DFT results

Formula & Symmetry & Case & Method & Density of states N(E) averaged over approximately E$_{F}$ ± 0.4 eV [states/eV per atom] \\
\hline
Ta$_{2}$MoAlN$_{2}$ & P2$_{1}$/m, No. 11 & Ti at the Ta position (Ti$_{Ta}$) (site 1 of 2), substitution level 1/8 & HISS & 0.232 \\